Task: estimate the PBEsol on HSE06 geometries result for F on the O site (FO) in ferroelectric orthorhombic HfO₂ (charge 0, spin 1/2, on the O site with 3 Hf at a mean 2.10 Å, about C1 symmetry, nucleus: Hf with 7 O at 2.06 to 2.22 Å, 3.38 Å from the atom with the most spin) (remark: hardly checked against measurements for such a metal; this charge is never the stable one; the electron may be partly the host's own; the orbital term is left out, and may be large; the isotropic part lacks core polarization).
Answer: isotropic ¹⁷⁷Hf hyperfine coupling a 28.8 MHz and axial ¹⁷⁷Hf hyperfine coupling b (A∥ = a + 2b) -1.16 MHz